Formula & Symmetry & Theory & Result \\
\hline
Ba$_2$LaAg$_2$TaO$_8$ & P4/mmm & r2SCAN & interband ε2 (3 eV) 0.60; interband ε2 (5 eV) 2.3 \\
Ni$_8$Al & I4/mmm & r2SCAN & resistivity times mean free path along worst axis 8.15 ×10⁻¹⁶ Ω m²; spin polarisation of current 51 % \\